We ran LDA on In2AuTi3 in No. 123 and found that its calculated band gap Eg is 0.00 eV.